{"compound": "InGaZnO4 (amorphous, quench rate = 270 K/ps)", "system": "Ga atom (bonded to 4 O; 3.65 Å from the defect) at an O vacancy holding one H (charge +1; as H on metal; the missing O was bonded to 2 In and 2 Zn; nearest metals In at 1.9 Å, In at 2.4 Å, Zn at 2.8 Å, Zn at 2.8 Å and Zn at 3.0 Å)", "method": "r²SCAN", "remark": "such values missed their lab check; a learned potential made the glass", "nuclear quadrupole coupling constant C_Q of ⁷¹Ga [MHz]": 14.8, "asymmetry parameter of the nuclear quadrupole interaction": 0.59}